{"compound": "InN (P63mc) with Sn on 2.78% of the In sites (8.9×10²⁰ cm⁻³)", "system": "periodic array of neutral dopants, at the undoped r2SCAN lattice", "method": "r²SCAN", "remark": "not checked against measurements", "change from spin-orbit coupling in the Fermi level's depth in the band (undoped host with as many electrons in rigid bands) [eV]": -0.002}
{"compound": "BAs (F-43m) with Ge on 1.56% of the As sites (5.7×10²⁰ cm⁻³)", "system": "periodic array of neutral dopants, at the undoped r2SCAN lattice", "method": "r²SCAN", "remark": "not checked against measurements", "change from spin-orbit coupling in the Fermi level's depth in the band (undoped host with as many holes in rigid bands) [eV]": 0.062}